Cu(001) on Ca-terminated orthorhombic perovskite-type CaSnO3(010) was studied in r2SCAN+rVV10, where its interface distance d_int equals 2.21 Å. Ce(001) on La-ended La2SiO5(010) (X1 oxyorthosilicate structure) was studied in r2SCAN+rVV10, where its interface distance d_int equals 1.89 Å. Within r2SCAN+rVV10, Bi(0001) on scheelite-type CaWO4(001) is found to have an interface distance d_int of 2.58 Å. Within r2SCAN+rVV10, Fe(110) on SiO2(001) (α-cristobalite type) is found to have an interface distance d_int of 1.63 Å. Within r2SCAN+rVV10, Re(0001) on rutile-type ZnF2(100) (remark: the interface didn't stay intact) is found to have an interface distance d_int of 1.69 Å. Within r2SCAN+rVV10, Cr(110) on TaN(110) (rock salt type) is found to have an interface distance d_int of 1.81 Å. Within r2SCAN+rVV10, Na(110) on Sc2O3(110) (bixbyite structure) is found to have an interface distance d_int of 2.15 Å. Within r2SCAN+rVV10, CuAu(101) on SnO2(110) (rutile structure) is found to have an interface distance d_int of 1.77 Å. Rh(001) on rutile-type MgF2(110) was studied in r2SCAN+rVV10, where its interface distance d_int equals 2.11 Å. Re(0001) on HfSiO4(101) (zircon structure) was studied in r2SCAN+rVV10, where its interface distance d_int equals 2.35 Å. Within r2SCAN+rVV10, RuAl(110) on rock salt-type CaO(001) is found to have an interface distance d_int of 2.45 Å. Ir(001) on rock salt-type NaCl(110) was studied in r2SCAN+rVV10, where its interface distance d_int equals 2.57 Å.